Calculated properties

* VTa8 (space group I4/mmm): r²SCAN DOS near EF (about ±0.2 eV) 1.367 states/eV per atom, Voigt–Reuss–Hill shear modulus 63.64 GPa, Hill-averaged Young's modulus 172.7 GPa, second-order elastic constant C11 275.4 GPa, second-order elastic constant C12 163.5 GPa, second-order elastic constant C13 163.4 GPa
* Sr2IrInO6 (space group C2/m), (001)-plane biaxial strain: -0.75%: r²SCAN DOS near EF (about ±0.2 eV) 0.391 states/eV per atom, spin polarization near the Fermi level -99.41 %, largest atomic spin magnetic moment 1.162 μ_B, strain-induced change in total energy 1.067 meV atom⁻¹, mean biaxial stress (tension positive) -1.637 GPa
* PdNi4Ag (space group F-43m): TPSS DOS near EF (about ±0.2 eV) 1.372 states/eV per atom
* ZrSe2 (space group R-3m), with the lattice vectors of ZrS2: rSCAN DOS near EF (about ±0.2 eV) 0.060 states/eV per atom
* Ta2Cr (space group I4/mmm), uniaxially strained by +1% along [110]: SCAN DOS near EF (about ±0.2 eV) 1.035 states/eV per atom, mean magnitude of the group velocity on the Fermi surface 3.998 10⁵ m/s, strain-induced change in total energy -0.089 meV atom⁻¹, stress along the uniaxial loading direction (positive for tension) 0.378 GPa
* Sr4AuZn3 (space group Pmm2): HLE17 DOS near EF (about ±0.2 eV) 0.796 states/eV per atom
* ordered Hf0.5Zr0.5 (space group P-6m2), (0001)-plane biaxial strain: +3%: LDA DOS near EF (about ±0.2 eV) 0.977 states/eV per atom, mean magnitude of the group velocity on the Fermi surface 2.938 10⁵ m/s, strain-induced change in total energy 20.49 meV atom⁻¹, mean biaxial stress (tension positive) 5.126 GPa
* V2CSb (space group P63/mmc), (0001)-plane biaxial strain: +3%: LDA DOS near EF (about ±0.2 eV) 1.006 states/eV per atom